First-principles data

At the r2SCAN level, ScEr3K4O8 [R-3m, no. 166] shows a me* (∥ ab) of 0.81 m_0 and a conduction-band effective mass along c of 0.84 m_0.
At the r2SCAN level, W2Gd2O9 [Cmcm, no. 63] shows a conduction-band effective mass along c of 0.48 m_0.
At the r2SCAN+U level, NbCrCaSrO6 [Pc, no. 7] shows an electron effective mass along b of 1.3 m_0, an effective electron mass in the a direction of 1.3 m_0 and an effective electron mass along c* of 2.5 m_0.
According to r2SCAN+rVV10, 2H-tungsten disulphide [P63/mmc, no. 194] has a me* (∥ ab) of 0.63 m_0 and a conduction-band effective mass along c of 0.58 m_0.
At the r2SCAN+U level, MnTl2F5 [P4/mmm, no. 123] shows a me* (∥ ab) of 1.9 m_0 and a conduction-band effective mass along c of 3.8 m_0.
According to r2SCAN, SnTiO4 [I41md, no. 109] has a me* (∥ ab) of 1.6 m_0 and a conduction-band effective mass along c of 0.70 m_0.
At the r2SCAN level, Tl2HfW3O12 [R-3m] shows a me* (∥ ab) of 1.0 m_0.
At the r2SCAN level, Cu2NdLaO4 [P-3m1, no. 164] shows a me* (∥ ab) of 0.77 m_0 and a conduction-band effective mass along c of 1.2 m_0.
According to r2SCAN+U, PaCr2CuO8 [I-4m2, no. 119] has a me* (∥ ab) of 3.5 m_0 and a conduction-band effective mass along c of 0.91 m_0.
At the r2SCAN+rVV10 level, LaLi3Te3 [R-3, no. 148] shows a me* (∥ ab) of 0.86 m_0 and a conduction-band effective mass along c of 3.2 m_0.
According to r2SCAN+rVV10, Sr3EuCl8 [I4/mmm] has a me* (∥ ab) of 0.77 m_0 and a conduction-band effective mass along c of 0.83 m_0.
At the r2SCAN+U level, titanium(III) fluoride [Cmmm, no. 65] shows an electron effective mass along b of 1.4 m_0, an effective electron mass in the a direction of 1.4 m_0 and a conduction-band effective mass along c of 14 m_0.